Computed values

Crystal, Symmetry, System, Theory, Remark, ω_max(Γ) [cm-1]
LaHf2Ni, P4/mmm, -, DFT (PBEsol), without LO-TO splitting, 156
HfInTe2, R-3m, -, SevenNet-l3i5 (machine-learned potential), without LO-TO splitting, 186
ordered HgS0.25Se0.5Te0.25, R3m, cell parameters taken from Cd4SSe2Te, PET-OMat-S (machine-learned potential), without LO-TO splitting, 242
Si4CGe3, P3m1, -, GFN1-xTB (tight binding), without LO-TO splitting, 639
ScZr4NbSi4, P4/m, -, DFT (PBEsol), without LO-TO splitting, 421
Y2ZrP3, I4/mmm, -, HSE06 hybrid DFT, without LO-TO splitting, 340
ordered AlP0.25Sb0.75, Amm2, -, DFT (PBEsol), without LO-TO splitting, 370
Heusler Co2MnSb, Fm-3m, at 6 GPa, DFT-LDA, without LO-TO splitting, 258
Ca3AsBrCl2, P4/mmm, -, PET-OMAD-S (machine-learned potential), without LO-TO splitting, 246
CrTaF6, Fm-3m, -, DFT (PBEsol), without LO-TO splitting, 521
ZnHg6Te7, R3m, -, DFT (PBEsol), without LO-TO splitting, 177
RhAsSe, P213, P = 10 GPa, r2SCAN meta-GGA, without LO-TO splitting, 303